Simulation summary

| crystal | system | theory | remark | vacancy migration energy by exchange with an adjacent W atom [eV] |
|---|---|---|---|---|
| a vacancy of W in amorphous W2C | mean over sites | PBEsol on r2SCAN geometries | not checked against measurements; a learned potential made the glass; sites were chosen for an easy hop of the host's atom | 0.78 |